Computed values

| Compound | Symmetry | System | Method | WF [eV] |
|---|---|---|---|---|
| FeGa4Rh5 | P4/mmm | (110) surface plane, 4.2 Å slab | HSEsol | 4.73 |
| Cr2MoW3 | P4/mmm | (101) surface plane, 8.7 Å slab | GGA-PBEsol | 4.25 |
| MoV6 | - | film, in (100) orientation,, thickness ≈ 9 Å, indexed as {332} in the underlying cubic cell, Nb substituted for the outermost V | BEEF-vdW | 3.84 |
| GeMg2 | P-62m | (10-10) surface plane, 6.2 Å slab | rVV10 | 4.04 |
| FeGa2Ir3 | P4/mmm | (101) surface plane, 11.4 Å slab | GGA-PBEsol | 4.63 |
| GaOSc3 | Cmcm | (110) surface plane, 9.5 Å slab | r2SCAN+D3(BJ)-ATM | 3.10 |
| Hf2RuTa | P4/mmm | (110) surface plane, 9.1 Å slab | r²SCAN | 4.26 |
| AsPtSr | P-6m2 | (11-20) surface plane, 6.4 Å slab | r2SCAN+SOC | 3.63 |
| Ir3Y | C2/m | (100) surface plane, 8.6 Å slab | r²SCAN | 4.40 |
| Ru2Ta3W | - | film, in (101) orientation,, thickness ≈ 9 Å, indexed as {310} in the underlying cubic cell, Cu substituted for the outermost Ru | HSE | 4.59 |
| CaGaScZn | F-43m | (110) surface plane, 4.9 Å slab | LDA | 2.23 |
| Al4CoRu3 | I4/mmm | (100) surface plane, 8.3 Å slab | vdW-DF-cx | 4.66 |
| PtCoGe | - | (010) film, about 9 Å thick (on the ordered crystal's own axes) | HISS | 4.93 |
| Nb2Co2In | P4/mbm | (101) surface, 7.0 Å film | r²SCAN | 3.83 |
| As2Au4Ba | - | film, in (100) orientation,, around 12 Å in thickness, indices relative to the ordered structure's axes, outermost Au exchanged for Hg | HSE | 4.39 |
| AuRu2Y3 | P4/mmm | (110) surface plane, 12.0 Å slab | GGA-PBEsol | 3.65 |
| AlTi2Zn | P4/mmm | (110) surface plane, 7.9 Å slab | HSE | 4.03 |
| AuMgPtSc | F-43m | (110) surface plane, 4.6 Å slab | HSE | 3.75 |
| Ti4Zr | I4/m | (001) surface plane, 8.3 Å slab | GGA-PBEsol | 4.03 |
| ClK2N2 | C2/m | (010) surface plane, 6.3 Å slab | HSE | 1.48 |
| Cu2Ru3TaTi4 | R3m | (11-20) surface plane, 8.7 Å slab | GGA-PBEsol | 4.40 |
| AsSb4Y5 | I4/mmm | (110) surface plane, 12.1 Å slab | vdW-DF3-opt1 | 4.23 |
| AuPdPtTi | I-4m2 | (100) surface plane, 7.9 Å slab | r2SCAN+SOC | 4.72 |
| Al5CuY3 | - | film, in (10-10) orientation,, approximately 12 Å thick, indexed in the unit cell of the ordered structure | r²SCAN | 3.41 |